Computed values

[r2SCAN meta-GGA] hexagonal Hf6BP2 [P-62m, hexagonal]: reflectance at 450 nm = 56 %, reflectance at 550 nm = 57 %, reflectance at 633 nm = 58 %, reflectance at 650 nm = 58 %
[r2SCAN+rVV10] orthorhombic Sr3Pd2Sb3 [Cmcm, orthorhombic]: reflectance at 450 nm = 39 %, reflectance at 550 nm = 40 %, reflectance at 633 nm = 41 %, reflectance at 650 nm = 42 %
[r2SCAN meta-GGA] cubic Y4Rh7Ge6 [Im-3m, cubic]: reflectance at 450 nm = 45 %, reflectance at 550 nm = 55 %, reflectance at 633 nm = 56 %, reflectance at 650 nm = 56 %
[r2SCAN meta-GGA] ZrP [Fm-3m]: reflectance at 450 nm = 41 %, reflectance at 550 nm = 35 %, reflectance at 633 nm = 38 %, reflectance at 650 nm = 41 %
[r2SCAN meta-GGA] monoclinic Ni5Cu2Zn5 [C2/m, monoclinic]: reflectance at 450 nm = 50 %, reflectance at 550 nm = 54 %, reflectance at 633 nm = 60 %, reflectance at 650 nm = 61 %
[r2SCAN meta-GGA] monoclinic Zr2TiN2 [C2/m, monoclinic]: reflectance at 450 nm = 50 %, reflectance at 550 nm = 51 %, reflectance at 633 nm = 52 %, reflectance at 650 nm = 53 %
[r2SCAN meta-GGA] monoclinic Hf2Pt3Zn2 [C2/m, monoclinic]: reflectance at 450 nm = 41 %, reflectance at 550 nm = 50 %, reflectance at 633 nm = 52 %, reflectance at 650 nm = 52 %
[r2SCAN meta-GGA] UHO [F-43m]: reflectance at 450 nm = 19 %, reflectance at 550 nm = 27 %, reflectance at 633 nm = 22 %, reflectance at 650 nm = 24 %
[r2SCAN meta-GGA] tetragonal YMgPt2 [P4/mmm, tetragonal]: reflectance at 450 nm = 51 %, reflectance at 550 nm = 69 %, reflectance at 633 nm = 77 %, reflectance at 650 nm = 77 %
[r2SCAN meta-GGA] triclinic MgGa8Al2 [P-1, triclinic]: reflectance at 450 nm = 90 %, reflectance at 550 nm = 90 %, reflectance at 633 nm = 89 %, reflectance at 650 nm = 89 %
[r2SCAN meta-GGA] hexagonal Sc2Ni3Ga [P6_3/mmc, hexagonal]: reflectance at 450 nm = 58 %, reflectance at 550 nm = 58 %, reflectance at 633 nm = 65 %, reflectance at 650 nm = 64 %
[r2SCAN meta-GGA] rhombohedral Y4Rh3 [R-3m, rhombohedral]: reflectance at 450 nm = 38 %, reflectance at 550 nm = 51 %, reflectance at 633 nm = 55 %, reflectance at 650 nm = 56 %
[r2SCAN meta-GGA] orthorhombic Ti2AuGa3 [Imm2, orthorhombic]: reflectance at 450 nm = 47 %, reflectance at 550 nm = 48 %, reflectance at 633 nm = 49 %, reflectance at 650 nm = 49 %
[r2SCAN meta-GGA] orthorhombic MgAu3Al [Pmmm, orthorhombic]: reflectance at 450 nm = 74 %, reflectance at 550 nm = 77 %, reflectance at 633 nm = 78 %, reflectance at 650 nm = 78 %
[r2SCAN meta-GGA] tetragonal YRh2Al9 [I4_1/amd, tetragonal]: reflectance at 450 nm = 59 %, reflectance at 550 nm = 62 %, reflectance at 633 nm = 61 %, reflectance at 650 nm = 61 %
[r2SCAN meta-GGA] tetragonal CsOsRhP2 [I-4m2, tetragonal]: reflectance at 450 nm = 40 %, reflectance at 550 nm = 39 %, reflectance at 633 nm = 40 %, reflectance at 650 nm = 40 %